{"compound": "a bilayer of α-In2Se3-type Ga2Te3 (fourfold side down) on α-In2Se3-type Ga2Te3 (fourfold side up) in AcBbA AcCbA stacking", "system": "sites lettered from the bottom, anions in capitals", "method": "r2SCAN+rVV10", "remark": "not checked against measurements; a layer's own planes slip at some shifts, so it may keep its form only by symmetry", "energy relative to AcBbA BaAcB stacking [meV per unit cell]": 87.21, "van der Waals gap (distance between facing atomic planes) [Å]": 4.324}